Calculations on the Rb2PdO2 (010) surface (space group Immm) (slab thickness = 12.3 Å) with DFT-LDA yield an electron affinity of 1.89 eV. Calculations on La2MnGaO6 (space group R-3) with CHGNet 0.3.0 (machine-learned potential) yield a volume of 12.4 Å³ per atom. With r²SCAN+rVV10, we obtain for the HgZn3S4 (11-20) surface (space group P3m1) (slab thickness = 7.7 Å) (remark: doubtful: it includes the strain energy of another functional's geometry) a surface energy of 0.50 J/m². With PBEsol+DMFT, we obtain for the (010) surface of ZrNbNiP (space group P21/m) (3.6 Å film) a largest lasting moment of a d shell in the paramagnet of 0.142 μB, a largest instantaneous moment of a d shell of 1.774 μB and a mass enhancement of the quasiparticles of 1.135. With r2SCAN meta-GGA, we obtain for a neutral Mo vacancy (next to 1 V and 7 W) in VW5Mo6 (space group Immm) (24-atom cell) a mean outward shift of the defect site's first shell of neighbours of -0.030 Å and a largest shift of a host atom of 0.036 Å. Calculations on the (101) surface of Sr2Pd (space group I4/mcm) (12.7 Å film) with r²SCAN+SOC (remark: doubtful: it includes the strain energy of another functional's geometry) yield a surface energy of 0.50 J/m². Calculations on Pb3CdSn2Te6 (space group Pm) with optB88-vdW yield a density of states within about 0.4 eV of the Fermi level of 0.120 states/eV per atom. With HSE06 hybrid DFT, we obtain for a substitutional lead impurity at the indium site (site 2 of 6) in In6AlP7 (space group R3m) (1-in-18 replacement) (remark: doubtful) a net spin moment of the cell of 0.500 μB and a largest spin moment on one atom of 0.058 μB. Calculations on the WCuAl (0001) surface (space group P3112) (slab thickness = 10.6 Å) with BLYP yield a work function of 4.14 eV. Calculations on Cd2Al7GeAs8S2 (space group Cm) (pair in the far arrangement) with GGA-PBEsol (remark: doubtful) yield a net spin moment of the cell of 0.099 μB. Calculations on AgIn (space group P21/m) with r2SCAN meta-GGA yield a density of states within about 0.2 eV of the Fermi level of 0.281 states/eV per atom and a mean Fermi velocity of 11.43 10⁵ m/s. Calculations on SrBi2O4 (space group R-3m) with MS0 yield a calculated smallest direct gap of 3.064 eV. With HSE06 hybrid DFT, we obtain for the In3Sn (111) surface (space group Pm-3m) (slab thickness = 10.8 Å) (remark: doubtful: it includes the strain energy of another functional's geometry) a surface energy of 0.38 J/m². Calculations on the NiTi (001) surface (space group P21/m) (slab thickness = 4.6 Å) with r2SCAN meta-GGA yield a density of states within about 0.2 eV of the Fermi level of 0.699 states/eV per atom. With PET-OMat-S (machine-learned potential), we obtain for CsZnAs (space group C2/m) a lowest optical phonon at the zone centre (negative if imaginary) of 27.61 cm⁻¹. With r2SCAN meta-GGA, we obtain for a (100) film of TiPt8 (≈8 Å thick, Pt → Rh substitution at the outermost Pt sites) a work function of 4.38 eV.